First-principles data

When InGa7O12 [P-1] is calculated with HSE, the high-frequency dielectric constant is 3.62, the n is 1.90, the birefringence Δn is 0.044, the optical reflectivity at photon energies below E_g is 0.097 and the clamped-ion polarisability is 24.3 Å³ per formula unit.

When monoclinic VCa₂N₃ [C2/c] is calculated with HSE, the high-frequency dielectric constant is 5.87, the n is 2.42, the birefringence Δn is 0.151, the optical reflectivity at photon energies below E_g is 0.173 and the clamped-ion polarisability is 12.4 Å³ per formula unit.

We ran HSE on triclinic C₁₂H₁₂Na₂O₁₄Rb₂ [P1̄] and found that its high-frequency dielectric constant is 2.30, its n is 1.52, its birefringence Δn is 0.064, its optical reflectivity at photon energies below E_g is 0.042 and its clamped-ion polarisability is 32.3 Å³ per formula unit.

When Rb3CoF6 [C2/m] is calculated with HSE, the high-frequency dielectric constant is 2.14, the n is 1.46, the birefringence Δn is 0.008, the optical reflectivity at photon energies below E_g is 0.035 and the clamped-ion polarisability is 12.0 Å³ per formula unit.

We ran HSE on trigonal MoMnBaO₆ [P312] and found that its high-frequency dielectric constant is 4.59, its n is 2.14, its birefringence Δn is 0.456, its optical reflectivity at photon energies below E_g is 0.132 and its clamped-ion polarisability is 16.8 Å³ per formula unit.

We ran r2SCAN and r2SCAN+rVV10 on MgHgSeS [R3m] and found that its high-frequency dielectric constant is 6.60, its ε_0 − ε_∞ is 5.76, its n is 2.57, its birefringence Δn is 0.195, its optical reflectivity at photon energies below E_g is 0.193 and its clamped-ion polarisability is 16.0 Å³ per formula unit.

When Sb6O5F8 [P1] is calculated with HSE, the high-frequency dielectric constant is 3.24, the n is 1.80, the birefringence Δn is 0.165, the optical reflectivity at photon energies below E_g is 0.082 and the clamped-ion polarisability is 32.8 Å³ per formula unit.

We ran HSE on BaSnF6 [Fm-3m] and found that its high-frequency dielectric constant is 1.76, its n is 1.33, its birefringence Δn is 0.000, its optical reflectivity at photon energies below E_g is 0.020 and its clamped-ion polarisability is 9.11 Å³ per formula unit.

We ran HSE on rhombohedral Ti₃MnS₈ [R3̄m] and found that its high-frequency dielectric constant is 12.4, its n is 3.53, its birefringence Δn is 1.702, its optical reflectivity at photon energies below E_g is 0.312 and its clamped-ion polarisability is 44.4 Å³ per formula unit.

We ran HSE on rhombohedral CrCdF₆ [R3̄] and found that its high-frequency dielectric constant is 2.54, its n is 1.60, its birefringence Δn is 0.023, its optical reflectivity at photon energies below E_g is 0.053 and its clamped-ion polarisability is 8.64 Å³ per formula unit.

When monoclinic SnTiSr₂O₆ [C2/m] is calculated with HSE, the high-frequency dielectric constant is 4.26, the n is 2.06, the birefringence Δn is 0.011, the optical reflectivity at photon energies below E_g is 0.120 and the clamped-ion polarisability is 15.6 Å³ per formula unit.

When monoclinic RbC₄O₂N₂H₃S [C2/m] is calculated with HSE, the high-frequency dielectric constant is 2.92, the n is 1.71, the birefringence Δn is 0.353, the optical reflectivity at photon energies below E_g is 0.068 and the clamped-ion polarisability is 15.7 Å³ per formula unit.